Within PBEsol+U, BaSrNiMoO6 (space group F-43m, #216) (remark: doubtful: it includes the strain energy of another functional's geometry) is found to have an energy of mixing from Ba2NiMoO6 and Sr2NiMoO6 in the Fm-3m structure of 5.504 meV/atom.